DFT results

## dimolybdenum carbide [Pbcn], Rh solute, element-rich limits at μ_i = μ_i(pure element) or where a vacancy formation energy reaches zero, other compounds neglected
r2SCAN results
remark: this method missed its lab check
equilibrium activation energy of diffusion by Mo vacancies, from its most stable site (Mo-rich): 4.85 eV
equilibrium activation energy of diffusion by Mo vacancies, from its most stable site (C-rich): 4.60 eV

## AlMo3 [Pm-3n], Co solute, element-rich limits at μ_i = μ_i(pure element) or where a vacancy formation energy reaches zero, other compounds neglected
PBEsol on r2SCAN geometries results
remark: the same calculation in r2SCAN missed its lab check; this route is in doubt
equilibrium activation energy of diffusion by Mo vacancies, from its most stable site (Mo-rich): 6.42 eV
equilibrium activation energy of diffusion by Mo vacancies, from its most stable site (Al-rich): 5.55 eV

## molybdenum monocarbide [P-6m2], Pd solute, element-rich limits at μ_i = μ_i(pure element) or where a vacancy formation energy reaches zero, other compounds neglected
r2SCAN results
remark: this method missed its lab check
equilibrium activation energy of diffusion by Mo vacancies, from its most stable site (Mo-rich): 8.37 eV
equilibrium activation energy of diffusion by Mo vacancies, from its most stable site (C-rich): 7.95 eV

## molybdenum disilicide [I4/mmm], Re solute, element-rich limits at μ_i = μ_i(pure element) or where a vacancy formation energy reaches zero, other compounds neglected
r2SCAN results
remark: this method missed its lab check; may not be converged with the cell's size; this route is in doubt
equilibrium activation energy of diffusion by Mo vacancies, from its most stable site (Mo-rich): 10.36 eV
equilibrium activation energy of diffusion by Mo vacancies, from its most stable site (Si-rich): 8.95 eV